Simulation summary

r²SCAN predicts that Ta5Re2Os8Al5 (102) (I4/mmm, No. 139) has a surface energy σ of 3.42 J m⁻².
r²SCAN predicts that K5TbCu8F32 (112) (P422, No. 89) (remark: perhaps lowered by a distortion) has a surface energy σ of 0.63 J m⁻².
r2SCAN+rVV10 gives the (012) surface of Cs2SrCdI6 (P21/c) (remark: perhaps lowered by a distortion) a surface energy σ of 0.26 J m⁻².
r²SCAN predicts that Fe4Co3Ni (001) (P2/m, No. 10) has a surface energy σ of 2.01 J m⁻².
r²SCAN predicts that Si2B11P (10-1) (Cm, No. 8) (remark: may be polar) has a surface energy σ of 2.79 J m⁻².
r2SCAN+rVV10 gives K5Ti6Te12 (110) (Cm, No. 8) a surface energy σ of 0.40 J m⁻².
r²SCAN gives V3Zn2N (210) (P4_132, No. 213) a surface energy σ of 2.70 J m⁻².
r2SCAN+rVV10 predicts that the (102) face of CoO(OH) (cobalt(III) oxide hydroxide) (Pnma, No. 62) (NSP calculation) has a surface energy σ of 1.31 J m⁻².
r²SCAN predicts that Zr4V3CrAs4 (001) (P2_1/m, No. 11) has a surface energy σ of 1.97 J m⁻².
r²SCAN gives SiI2F2 (110) (Fmm2, No. 42) a surface energy σ of 0.03 J m⁻².
r²SCAN predicts that the (11-20) surface of TiMo4Mn3 (R-3m) has a surface energy σ of 2.34 J m⁻².
PBEsol gives AcVGe3 (10-10) (P6_3/mmc, No. 194) a surface energy σ of 1.09 J m⁻².
r2SCAN+rVV10 predicts that Sc4Zr5S9 (10-12) (P-6m2, No. 187) has a surface energy σ of 1.61 J m⁻².
r²SCAN gives KNaVMoO6 (102) (P4/nmm, No. 129) a surface energy σ of 0.70 J m⁻².
r2SCAN+rVV10 gives Fr3NaPt2BiSb3 (101) (Pm, No. 6) (remark: may be polar) a surface energy σ of 0.30 J m⁻².
PBEsol gives NbWFe4 (20-21) (P6_3mc, No. 186) a surface energy σ of 3.38 J m⁻².
r²SCAN gives the (118) surface of Ti7Mn8Sn5 (I-4m2) a surface energy σ of 1.45 J m⁻².
r2SCAN+rVV10 gives the (01-11) surface of Cd2SnAs2 (P-3m1) a surface energy σ of 0.52 J m⁻².
r²SCAN gives the (101) surface of CuAl2PN4 (I-42m) (remark: may be polar) a surface energy σ of 2.57 J m⁻².
r²SCAN predicts that SnPO3Cl3 (001) (C2/m, No. 12) has a surface energy σ of 0.01 J m⁻².
r2SCAN+rVV10 predicts that LiGeTe2 (10-17) (R-3m, No. 166) has a surface energy σ of 0.43 J m⁻².
r²SCAN gives Co3NiAlSi3 (312) (P1, No. 1) (NSP calculation) a surface energy σ of 2.31 J m⁻².
r2SCAN+rVV10 gives La3AlO (110) (Pm-3m, No. 221) a surface energy σ of 1.31 J m⁻².
r²SCAN predicts that Ni9Sn (111) (P4/m, No. 83) has a surface energy σ of 1.98 J m⁻².
r2SCAN+rVV10 predicts that KSbTe2 (111) (C2/c, No. 15) has a surface energy σ of 0.24 J m⁻².
r²SCAN gives Cr6GaGe (100) (Pm-3, No. 200) a surface energy σ of 1.57 J m⁻².
r2SCAN+rVV10 gives the (11-21) surface of NaHgAs (P-62m) a surface energy σ of 0.51 J m⁻².
PBEsol predicts that Nb10V14GaSn7H2 (001) (Cmmm, No. 65) has a surface energy σ of 2.00 J m⁻².
r²SCAN predicts that TaFe2 (11-21) (P6_3/mmc, No. 194) has a surface energy σ of 3.00 J m⁻².
r2SCAN+rVV10 predicts that TlCu2AsS4 (001) (I-42m, No. 121) (remark: may be polar) has a surface energy σ of 0.36 J m⁻².
r2SCAN+rVV10 gives Bi2Fe3O7 (101) (P2_1, No. 4) a surface energy σ of 0.66 J m⁻².
r²SCAN predicts that the (001) surface of SrCaSi (Pnma) has a surface energy σ of 0.70 J m⁻².